CsCl3 (space group Pnma); HSE06+D3; net spin moment 0.00 Bohr magnetons per atom
(1 0 3) Li5Ag4Sb3 surface (space group I-4m2, #119); r2SCAN meta-GGA; surface energy γ 0.46 J m⁻²
KNaFeGeO4 (space group I-4, #82); r2SCAN+U; V/N 13.8 Å^3/atom
CaCu2O2 (space group I41/amd, #141), element: Ca; PBEsol, harmonic; softest optical mode frequency at q = 0 in GGA-PBEsol (negative if unstable) 49 1/cm; PBEsol maximum zone-center phonon frequency without the nonanalytic term 629 1/cm; lowest phonon frequency at cell-doubling q-points (PBEsol, negative if imaginary) -76 1/cm; PBEsol frequency of the most unstable phonon mode (negative, or 0 if no mode is unstable) -76 1/cm; maximum phonon frequency (PBEsol) 680 1/cm
SnBrF (space group Pnma); r2SCAN meta-GGA; density 4.70 g/cc; formation energy with respect to competing phases -2 meV atom⁻¹; cohesive energy per atom 3.46 eV/atom
LuAgZn2Te4 (space group R3m); HSE06 hybrid DFT; HSE06 minimum same-k energy spacing from the lowest conduction band to the next near the conduction band minimum (up to 5 eV) 1.01 eV; limited density-of-states mass m_d for electrons with the HSE06 hybrid functional 1.65 m_0
KNbO2F2 (space group Pbcm), (010) surface; r2SCAN meta-GGA; surface energy γ 0.29 J m⁻²
FeNiSb6 (space group C2/m); r2SCAN meta-GGA; shear modulus G 61 GPa; E 148 GPa
(10-10) 8H-SiC surface; r2SCAN meta-GGA; surface energy γ 3.02 J m⁻² [experiment: SiC (phase not stated): mean surface energy 2.8 J/m² (ceramic)]
Nb4Mo2C5 (space group C2/m), (131) surface; r2SCAN meta-GGA; electron work function 3.82 eV
PaTcSn (space group P-62m, #189); r2SCAN meta-GGA; V/N 21.2 Å^3/atom
Lu2O2Te (space group P-3m1); r2SCAN meta-GGA; shear modulus G 68 GPa; E 169 GPa
ZrOsTe (space group F-43m, #216); r2SCAN+rVV10; shear modulus G 75 GPa; E 195 GPa
(0001) Sc4Zr3O12 surface (space group R3, #146); r2SCAN meta-GGA; surface energy γ 1.04 J m⁻²
(1 0 3) LiSrB2 surface (space group I4/mmm, #139); r2SCAN+rVV10; surface energy γ 0.38 J m⁻²
(1 2 1) ordered PtSe0.2S0.8 surface (space group P42/m, #84); r2SCAN meta-GGA; surface energy γ 0.87 J m⁻²
PtVO4 (space group Cmmm, #65), temperature: 300; HSE06 hybrid DFT (remark: without scattering by spins); largest principal value of the lattice thermal conductivity tensor at 300 K (HSE06, phonon BTE) 83.10 W m⁻¹ K⁻¹; orientation-averaged phonon thermal conductivity at 300 K excluding phonon-isotope scattering (BTE with the HSE06 hybrid functional) 51.25 W m⁻¹ K⁻¹; a-axis lattice thermal conductivity at 300 K (BTE, HSE06) 32.89 W m⁻¹ K⁻¹; b-axis lattice thermal conductivity at 300 K (HSE06, phonon BTE) 36.75 W m⁻¹ K⁻¹; c-axis lattice thermal conductivity at 300 K from the Boltzmann transport equation with HSE06 83.10 W m⁻¹ K⁻¹
ScCoB4 (space group Pbam, #55); isotropic Eliashberg theory in PBEsol; T_c (isotropic Migdal–Eliashberg) 0.3 K
Cu2Ga2SeS3 (space group C2); TASK; computed direct–fundamental bandgap difference (TASK) 0.00 eV
Cs2WO3S (space group P-3), (10-10) surface; r2SCAN meta-GGA (remark: perhaps lowered by a distortion); surface energy γ 0.13 J m⁻²
K2NiH4 (space group I4/mmm, #139), temperature: 300, mass of: H, mass: 19.0; Boltzmann equation in r2SCAN, with H's mass set to 19; Tr(κ_ph)/3 at T = 300 K from the phonon Boltzmann equation at the r2SCAN level, with one atomic species assigned a different mass 1.49 W m⁻¹ K⁻¹; maximum directional κ_L at 300 K from the r2SCAN phonon Boltzmann transport equation with one element's mass modified 1.51 W m⁻¹ K⁻¹; lattice thermal conductivity along the least conductive direction at 300 K (BTE, r2SCAN, one element's atomic mass modified) 1.44 W m⁻¹ K⁻¹; lattice thermal conductivity anisotropy κ_max/κ_min at 300 K with one element's mass changed (BTE, r2SCAN) 1.05; r2SCAN BTE isotope-pure κ_ph at T = 300 K, averaged over directions, with one element assigned a different mass 1.49 W m⁻¹ K⁻¹; r²SCAN BTE mode-averaged phonon linewidth normalized by frequency at 300 K with mass substitution on one element 6.30 %
B1 InN; perturbation theory (r2SCAN); high-frequency dielectric constant ε_∞ used in the AMSET calculation 8.9
Ac3ThBi4 (space group Cmmm, #65); r2SCAN meta-GGA; λ⟨ω²⟩ 19 meV²; logarithmic average phonon frequency ω_log in r2SCAN 9.5 meV
Si2O(BO3)2 (space group P321, #150); GW (G0W0 from r2SCAN); computed band-gap energy 9.57 eV